* NbHf3C2Si2 (space group P-6m2): r2SCAN (remark: doubtful) ΔE relative to the P3m1 configuration -2.664 meV/atom
* TiAlN2 (space group Pmmn): RPA@r²SCAN ΔE relative to the P3m1 configuration -131.4 meV/atom